First-principles data

Q: What does r2SCAN with a full core hole give for an O atom (neighbours Ga at 1.85 Å (which has 4 O), Zn at 1.87 Å (3 O), In at 2.27 Å (6 O), In at 2.39 Å (6 O); 3.02 Å from the defect) at an O vacancy (charge 0; the missing O was bonded to 2 Ga and 1 Zn; nearest metals Ga at 1.6 Å, Ga at 1.6 Å, Zn at 2.0 Å, Zn at 3.8 Å and In at 3.8 Å) in a-InGaZnO4 (broadening of 1 eV, energy axis shifted so the ZnO peak matches experiment) (remark: such values missed their lab check; a learned potential made the glass)?
A: The O K-edge absorption threshold (taken at a cross-section of 0.25 Mb) is 531.98 eV, the absorption-weighted mean photon energy ⟨E⟩ at the O K edge from 528 to 548 eV is 538.67 eV, the O K-edge XANES peak energy (peak 1 of 5) is 535.9 eV, the photon energy of O K-edge absorption peak 2 of 5 is 538.1 eV, the O K-edge photoabsorption peak location (no. 3 of 5) is 540.2 eV and the O K-edge XAS peak position (4th of 5 peaks) is 544.7 eV.